crystal, space group, system, method, conduction band minimum below the vacuum level [eV]
indium titanate (In2TiO5), "Pnma, no. 62", "(0 0 1) facet, top layer O, then O and Ti, from the bulk band edges", r2SCAN, 5.06
calcite-type zinc(II) carbonate, -, "(10-17) facet, top layer half a layer of ZnO2, then CO and ZnO2, from the bulk band edges", HSE06, 2.44
MgB7, Imma, "(110) surface, ending in 2 B over B, from the bulk band edges", r2SCAN, 3.91
yttrium hexacyanocobaltate(III) (YCo(CN)6), "P63/mmc, no. 194", "(10-10) facet, top layer 2 N, then Y, from the bulk band edges", r2SCAN, 3.09